| Crystal | Space group | Case | Theory | Remark | Result |
|---|---|---|---|---|---|
| AgAl3As2Se2 | P-4m2 | Sn substituting for As, 1 in 8 | hybrid DFT (HSE06) | doubtful | net spin magnetic moment per cell 0.999 μB |
| Ti2Si5C7 | R3m | N on the C site (site 6 of 7), 3.57% N substitution | DFT (r2SCAN) | doubtful | net spin magnetic moment per cell 0.250 μB; maximum atom-resolved spin moment 0.038 μB |
| Zn3SSe2 | P3m1 | neutral vacancy on the Zn sublattice (site 4 of 6), cell size N_atoms = 36 | DFT (PBEsol) | doubtful | net spin magnetic moment per cell 0.174 μB; maximum atom-resolved spin moment 0.024 μB |
| HgZn5S6 | P3m1 | Bi on the S site (site 5 of 6), 1 of 24 replaced | DFT (r2SCAN) | doubtful: the moment doesn't fit the electron count, so bands are partly filled on this k-mesh | net spin magnetic moment per cell 0.778 μB; maximum atom-resolved spin moment 0.194 μB |